Simulation summary

The reaction O-H* + HfCp(NMe2)3 → O-Hf(C5H5)(NMe2)2* + HNMe2 (HfCp(NMe2)3 = (cyclopentadienyl)tris(dimethylamido)hafnium) at a full inhibitor layer of bis(dimethylamino)dimethylsilane (bound by SiMe2(NMe2)2 + H* → SiC4H12N* + C2H7N; 1.7 per nm²) on amorphous HfO2 with 6.7 OH per nm² (1.19 nm² cell) was studied in r2SCAN+rVV10 (remark: one patch of a glass that a learned potential made), where its Bader charge on the reacting Hf atom in the transition state equals 2.42 e and its Bader charge on the reacting N atom in the transition state equals -1.21 e.